Calculated properties

- Zn2Cd3S3Te2 [Cm], substitutional Hg impurity at the Cd site (site 3 of 3), 1-in-9 replacement: vdW-DF energy of substitution 0.62 eV